Computed values

ωB97M-V/SMD//B3LYP-D4 with no outer waters run on [Cu(C₂H₃O₃)(H₂O)] in water, distorted T-shaped, singlet, ligand bound by 1 alcohol OH and 1 carboxyl O, protonated at coordinated alcohol O; ligand, in any protonation state: glycolate finished: Wiberg bond order from Cu to the ligand's carboxyl O = 0.22, Wiberg bond order from Cu to the ligand's alcohol OH = 0.04, Wiberg bond order from Cu to water = 0.19